strontium iridium cobalt boride (SrIrCoB2) (I-4m2, No. 119) by DFT (PBEsol) → C33 140.6 GPa, C44 43.37 GPa, Voigt-Reuss-Hill Poisson ratio ν_VRH 0.225, polycrystalline longitudinal elastic wave velocity v_l 4.942 km s⁻¹, transverse sound velocity v_t of the polycrystalline aggregate 2.943 km s⁻¹, Θ_D (elastic) 395.9 K
titanium copper germanide (TiCu2Ge) (P4/mmm, No. 123) by DFT (PBEsol) → C33 187.9 GPa, C44 73.47 GPa, Voigt-Reuss-Hill Poisson ratio ν_VRH 0.310
Rh-Pt-Cu compound RhPt4Cu7 (P-3m1, No. 164) by HSEsol → C33 317.7 GPa, C44 57.59 GPa, Voigt-Reuss-Hill Poisson ratio ν_VRH 0.325
V3Rh2 (I4/mmm) by DFT (PBEsol) → C33 310.1 GPa, C44 78.91 GPa, Voigt-Reuss-Hill Poisson ratio ν_VRH 0.351, polycrystalline longitudinal elastic wave velocity v_l 5.958 km s⁻¹, transverse sound velocity v_t of the polycrystalline aggregate 2.854 km s⁻¹, Θ_D (elastic) 404.1 K